Calculations on a free-standing 1.28 nm thick (100) film of NiSi in Pnma (20 atomic layers, both faces Si-terminated and cut 0.87 Å above the next Ni layer, with 5.4 F atoms/nm² adsorbed in an ordered layer on the top face) with r2SCAN meta-GGA yield a vertical distance of fluorine above the slab's uppermost atom of 1.54 Å and a minimum distance between adsorbed F and its nearest Si neighbor of 1.60 Å.